First-principles data

| compound | space group | case | method | result |
|---|---|---|---|---|
| ThSbAs | No. 139 | - | r2SCAN+rVV10 | E_f -1.14 eV/atom |
| Ba2PtBi2 intermetallic | No. 71 | wavelength: 633, thickness: 10 | PBEsol, from the optical spectrum | conduction-electron plasma energy 1.88 eV |
| potassium calcium rhodium silicide K2CaRhSi | No. 129 | compare: mixture | DFT (PBEsol) | volume V from the PBE functional revised for solids (PBEsol) 37.22 Å^3/atom; PBEsol formation energy -0.468 eV/atom |
| lithium titanium fluoride Li2TiF6 | No. 162 | - | DFT (r2SCAN) | calculated bandgap energy 5.22 eV |
| LiSbSi2O6 | No. 15 | - | r2SCAN+rVV10 | calculated smallest direct band-gap energy Eg,dir 4.05 eV |
| Hf5Se2S13 | No. 11 | - | DFT (r2SCAN) | electron effective mass 0.38 m₀ |
| Li4(CN2)F2 | No. 166 | - | HSE06, of the electrons alone, at long wavelengths | birefringence δ 0.143; RI 1.489 |
| GaAlN2H4 | No. 156 | - | r2SCAN+D4 | E_f -0.53 eV/atom |